Calculated properties

Q: What does DFT-r2SCAN give for NiAu2Zn4 [I4/mmm]?
A: The plasma frequency is 7.45 eV, the rms Fermi velocity is 9.48 ×10⁵ m/s, the resistivity times mean free path is 8.66 ×10⁻¹⁶ Ω m², the lowest plasma frequency is 7.20 eV, the highest plasma frequency is 7.56 eV and the resistivity times mean free path along best axis is 8.41 ×10⁻¹⁶ Ω m².

Q: What does DFT-r2SCAN give for BaCaAg2Zn2 [P-3m1, no. 164]?
A: The plasma frequency is 4.44 eV, the rms Fermi velocity is 5.60 ×10⁵ m/s, the resistivity times mean free path is 16.4 ×10⁻¹⁶ Ω m², the lowest plasma frequency is 2.30 eV, the highest plasma frequency is 5.19 eV and the resistivity times mean free path along best axis is 12.6 ×10⁻¹⁶ Ω m².

Q: What does DFT-r2SCAN give for Mg5Al2 [C2/m, no. 12]?
A: The plasma frequency is 7.24 eV, the rms Fermi velocity is 10.6 ×10⁵ m/s, the resistivity times mean free path is 10.5 ×10⁻¹⁶ Ω m², the lowest plasma frequency is 6.60 eV, the highest plasma frequency is 7.75 eV and the resistivity times mean free path along best axis is 9.45 ×10⁻¹⁶ Ω m².

Task: estimate the DFT-r2SCAN result for TiV3S8 [P6_3mc, no. 186].
Answer: plasma frequency 0.62 eV, rms Fermi velocity 1.41 ×10⁵ m/s, resistivity times mean free path 246 ×10⁻¹⁶ Ω m², lowest plasma frequency 0.47 eV, highest plasma frequency 0.85 eV and resistivity times mean free path along best axis 173 ×10⁻¹⁶ Ω m²